Simulation summary

Q: What does hybrid DFT (HSE06) give for aluminum substituting for zirconium neighboring aluminum substituting for zirconium in ordered Hf0.5Zr0.5O2 (Pc, #7) (polar orthorhombic phase, Hf and Zr in alternate (001) planes, charge -1, spin 1/2, about C1 symmetry, nucleus: O with 1 Al at 1.86 Å, 1 Hf at 2.14 Å and 1 Zr at 2.29 Å, 2.85 Å from the atom with the most spin) (remark: this charge is never the stable one)?
A: The p-projected spin magnetization within the atom's PAW sphere is 0.028 electrons.

Q: What does hybrid DFT (HSE06) give for Ga on Al's site next to Zn on Al's site in wurtzite AlN (P63mc) (charge +1, spin 1, about Cs symmetry, nucleus: N with 3 Al at 1.91 Å and 1 Zn at 2.15 Å, with the most spin)?
A: The p-projected spin magnetization within the atom's PAW sphere is 0.385 electrons.

Task: estimate the hybrid DFT (HSE06) result for iridium substituting for germanium in tetragonal germanium oxide (charge +1, spin 1, about D2h symmetry, nucleus: O with 2 Ge at 1.91 Å and 1 Ir at 1.92 Å, 1.92 Å from the atom with the most spin, mean of 2 alike).
Answer: p-projected spin magnetization within the atom's PAW sphere 0.090 electrons

Q: What does hybrid DFT (HSE06) give for a germanium substitutional neighboring a beryllium substitutional in cubic diamond (carbon) (charge -1, spin 1/2, about C3v symmetry, nucleus: Be with 3 C at 1.61 Å and 1 Ge at 1.88 Å, part of the defect, 1.88 Å from the atom with the most spin)?
A: The p-projected spin magnetization within the atom's PAW sphere is 0.134 electrons.

Q: What does hybrid DFT (HSE06) give for La on Hf's site next to Ti on Hf's site in HfSiO4 (I41/amd) (charge +1, spin 1, about C1 symmetry, nucleus: O with 1 Si at 1.64 Å and 1 Hf at 2.07 Å, with the most spin)?
A: The p-projected spin magnetization within the atom's PAW sphere is 0.514 electrons.

Q: What does hybrid DFT (HSE06) give for Ga on Zr's site next to N on O's site in monoclinic ZrO2 (P21/c) (charge +1, spin 1/2, on the O site with 3 Zr at a mean 2.09 Å, about C1 symmetry, nucleus: O with 3 Zr at 2.11 to 2.22 Å, 2.73 Å from the atom with the most spin) (remark: this charge is never the stable one)?
A: The p-projected spin magnetization within the atom's PAW sphere is 0.017 electrons.

Task: estimate the hybrid DFT (HSE06) result for lanthanum substituting for aluminum neighboring germanium substituting for aluminum in corundum (aluminium oxide) (charge +2, spin 1/2, about C1 symmetry, nucleus: O with 4 Al at 1.84 to 1.98 Å, 2.74 Å from the atom with the most spin).
Answer: p-projected spin magnetization within the atom's PAW sphere 0.023 electrons

Task: estimate the hybrid DFT (HSE06) result for Lu on Hf's site next to Sn on Hf's site in monoclinic HfO2 (P21/c) (charge +1, spin 1, about C1 symmetry, nucleus: O with 3 Hf at 2.03 to 2.16 Å, 2.79 Å from the atom with the most spin).
Answer: p-projected spin magnetization within the atom's PAW sphere 0.044 electrons

Q: What does hybrid DFT (HSE06) give for ruthenium substituting for titanium in antiferrodistortive strontium titanium oxide (charge 0, spin 1, about C1 symmetry, nucleus: O with 1 Ru at 1.94 Å, 1 Ti at 1.99 Å and 2 Sr at 2.68 to 2.69 Å, 1.94 Å from the atom with the most spin) (remark: some of the distortion may be the host's own)?
A: The p-projected spin magnetization within the atom's PAW sphere is 0.101 electrons.

Task: estimate the hybrid DFT (HSE06) result for Pd on Si's site in β-Si3N4 (P63/m) (charge +1, spin 1/2, about Cs symmetry, nucleus: N with 2 Si at 1.75 Å and 1 Pd at 1.83 Å, 1.83 Å from the atom with the most spin).
Answer: p-projected spin magnetization within the atom's PAW sphere 0.017 electrons

Q: What does hybrid DFT (HSE06) give for indium substituting for gallium neighboring beryllium substituting for gallium in monoclinic gallia (charge +1, spin 1, on the Ga site with 4 O at a mean 1.84 Å and the Ga site with 6 O at a mean 2.00 Å, about C1 symmetry, nucleus: Be with 4 O at 1.60 to 1.76 Å, part of the defect, 1.76 Å from the atom with the most spin)?
A: The p-projected spin magnetization within the atom's PAW sphere is -0.013 electrons.

Q: What does hybrid DFT (HSE06) give for sulfur substituting for oxygen neighboring arsenic substituting for silicon in α-quartz silicon dioxide (P3_221, #154) (charge 0, spin 1/2, about C1 symmetry, nucleus: O with 2 Si at 1.62 Å, 2.94 Å from the atom with the most spin)?
A: The p-projected spin magnetization within the atom's PAW sphere is 0.006 electrons.

Q: What does hybrid DFT (HSE06) give for a vacancy on the nitrogen sublattice neighboring beryllium substituting for gallium in gallium(III) nitride (GaN) (charge +1, spin 1/2, about C3v symmetry, nucleus: N with 4 Ga at 1.90 to 1.98 Å, 1.9 Å from the atom with the most spin, mean of 6 alike) (remark: this charge is never the stable one)?
A: The p-projected spin magnetization within the atom's PAW sphere is 0.015 electrons.

Q: What does hybrid DFT (HSE06) give for Ca on Y's site next to Ge on Y's site in cubic Y2O3 (Ia-3) (charge +1, spin 1/2, on the Y site with 6 O at a mean 2.28 Å and the Y site with 6 O at a mean 2.28 Å, about C1 symmetry, nucleus: O with 1 Ge at 1.81 Å and 3 Y at 2.46 to 2.68 Å, 2.76 Å from the atom with the most spin)?
A: The p-projected spin magnetization within the atom's PAW sphere is 0.046 electrons.

Task: estimate the hybrid DFT (HSE06) result for F on O's site next to a vacancy of Mg in MgO (Fm-3m) (charge 0, spin 1/2, about C4v symmetry, nucleus: O with 5 Mg at 2.14 to 2.23 Å, with the most spin) (remark: HSE06, which gave the structure, may spread the hole too far).
Answer: p-projected spin magnetization within the atom's PAW sphere 0.624 electrons

Q: What does hybrid DFT (HSE06) give for copper substituting for lanthanum in hexagonal lanthanum(III) oxide (P-3m1, #164) (charge +2, spin 1, about C1 symmetry, nucleus: O with 5 La at 2.67 to 2.78 Å and 2 O at 2.95 to 2.98 Å, with the most spin, mean of 2 alike) (remark: a lower, rearranged state exists)?
A: The p-projected spin magnetization within the atom's PAW sphere is 0.694 electrons.

Q: What does hybrid DFT (HSE06) give for a nitrogen antisite on the boron site in boron nitride (BN) (F-43m, #216) (charge -1, spin 1/2, about Cs symmetry, nucleus: N with 1 N at 1.43 Å and 3 B at 1.54 to 1.61 Å, 2.87 Å from the atom with the most spin, mean of 2 alike)?
A: The p-projected spin magnetization within the atom's PAW sphere is 0.025 electrons.

Task: estimate the hybrid DFT (HSE06) result for a vacancy on the silicon sublattice neighboring fluorine substituting for oxygen in zircon (ZrSiO4) (charge 0, spin 1/2, about Cs symmetry, nucleus: O with 1 O at 1.31 Å and 2 Zr at 2.17 to 2.84 Å, with the most spin, mean of 2 alike).
Answer: p-projected spin magnetization within the atom's PAW sphere 0.412 electrons

Task: estimate the hybrid DFT (HSE06) result for Pd on Zn's site in wurtzite ZnO (P63mc) (charge 0, spin 1, about Cs symmetry, nucleus: O with 4 Zn at 1.98 to 2.00 Å, 3.06 Å from the atom with the most spin).
Answer: p-projected spin magnetization within the atom's PAW sphere 0.011 electrons

Task: estimate the hybrid DFT (HSE06) result for a zinc antisite on the gallium site neighboring hafnium substituting for indium in indium gallium zinc oxide (InGaZnO4) (P2/m, #10) (Ga and Zn ordered in rows, charge +1, spin 1/2, on the In site with 6 O at a mean 2.19 Å, about Cs symmetry, nucleus: O with 1 Ga at 1.94 Å and 2 Zn at 2.05 Å, with the most spin).
Answer: p-projected spin magnetization within the atom's PAW sphere 0.671 electrons

Task: estimate the hybrid DFT (HSE06) result for oxygen substituting for phosphorus neighboring nitrogen substituting for phosphorus in gallium(III) phosphide (GaP) (charge 0, spin 1/2, about Cs symmetry, nucleus: N with 4 Ga at 2.02 to 2.05 Å, part of the defect, 2.05 Å from the atom with the most spin).
Answer: p-projected spin magnetization within the atom's PAW sphere 0.045 electrons

Q: What does hybrid DFT (HSE06) give for Al on Si's site next to Al on Si's site in Si2N2O (Cmc21) (charge -1, spin 1/2, about C1 symmetry, nucleus: N with 1 Si at 1.73 Å and 2 Al at 1.87 to 1.88 Å, with the most spin)?
A: The p-projected spin magnetization within the atom's PAW sphere is 0.525 electrons.